Simulation summary

- intermediate structure in the gas-phase conversion of Mo(CO)5 and HBr into MoHBr(CO)5 by oxidative addition, singlet, with both the old and the new bonds: ωB97X-D3(BJ) (ωB97X-V for some structures) molar entropy at 298 K and 1 bar referenced to the isolated reactants -116.1 J/(mol K)
- reactant complex of the gas-phase protolysis WH2Cp2 + CH3C(O)OH → WH(CH3C(O)O)Cp2 + H2, 2S+1 = 1: ωB97X-D3(BJ) molar entropy at 298 K and 1 bar referenced to the isolated reactants -155.6 J/(mol K), q<sub>Hirshfeld</sub> (first reactant fragment) 0.06 e
- intermediate of the proton-transfer (protolysis) reaction Ta(OH)<sub>3</sub>Br<sub>2</sub> + H<sub>2</sub>O → Ta(OH)<sub>4</sub>Br + HBr in the gas phase, singlet state, with the old H-O and the new Ta-O as its only reacting bonds: ωB97X-D3(BJ) molar entropy at 298 K and 1 bar referenced to the isolated reactants -149.7 J/(mol K), q<sub>Hirshfeld</sub> (first reactant fragment) -0.12 e
- an intermediate of the gas-phase ligand exchange CoCl2 + Zn(C2H5)2 → Co(C2H5)Cl + Zn(C2H5)Cl, quartet, with both the old and the new bonds: ωB97X-D3(BJ) molar entropy at 298 K and 1 bar referenced to the isolated reactants -151.0 J/(mol K), length of the additional Co-Zn bond between the two reactants 2.61 Å, MBO(Co–Zn) for the additional bond between reactants 1 and 2 0.17, q<sub>Hirshfeld</sub> (first reactant fragment) -0.17 e, net unpaired spin population on the atoms from the first reactant 2.86